DFT results

| compound | space group | method | VB1–VB2 splitting in the spin channel of the VBM [eV] | energy separation between the spin-up and spin-down valence-band maxima [eV] |
|---|---|---|---|---|
| VNiTl2F6 | Fm-3m | r2SCAN+U | 0.00 | 2.59 |